Calculated properties

[r²SCAN+rVV10] amorphous SiO2 with 4.1 × 10¹⁴ OH groups/cm², reaction O-H* + O-Pd(hfac)* → (O)2Pd* + Hhfac (later ligand exchange; following O-H* + Pd(hfac)2 → O-Pd(hfac)* + Hhfac; the grafted Pd is bonded to one O and one OH of the surface), 1.45 nm² cell (remark: this method missed its lab check on barriers; may be largely strain; one patch of a glass that a learned potential made; the path ends above the lowest product, and the step's own rise may be far lower): overall kinetic barrier (largest E_later − E_earlier over all pairs of states, counting desorption) = 3.59 eV
[HSE06-D3(BJ)//r²SCAN+rVV10] hydroxylated Al2O3(0001) of the α phase, with 15.3 bridging OH groups per nm², reaction O-H* + SnMe(NMe2)3 → O-SnMe(NMe2)2* + HNMe2 (first ligand exchange), 1.37 nm² cell (remark: r2SCAN+rVV10 missed its lab check on barriers; includes a rearrangement after desorption): overall kinetic barrier (largest E_later − E_earlier over all pairs of states, counting desorption) = 0.78 eV